formula	system	theory	remark	result
isolated neutral Ca–Sb diatomic system	lowest electronic state found, the interaction energy over the bare nuclei's repulsion	scalar-relativistic r2SCAN	not checked against measurements	screening function (0.6 Å apart) 0.0419; screening function (0.7 Å apart) 0.0288; screening function (0.8 Å apart) 0.0206; screening function (0.9 Å apart) 0.0153; screening function (1 Å apart) 0.0116; screening function (1.1 Å apart) 0.00874
isolated neutral F–Pb diatomic system	lowest electronic state found, the interaction energy over the bare nuclei's repulsion	scalar-relativistic r2SCAN	not checked against measurements	screening function (0.6 Å apart) 0.0364; screening function (0.7 Å apart) 0.0248; screening function (0.8 Å apart) 0.0172